Within HSE06, Mn on a lattice site in diamond cubic silicon (charge +1, spin 1, about Td symmetry, nucleus: Mn with 4 Si at 2.48 to 2.49 Å, part of the defect and with the most spin) (remark: not checked against measurements; may be spin-contaminated) is found to have a ⁵⁵Mn quadrupole coupling constant CQ of 0.00 MHz.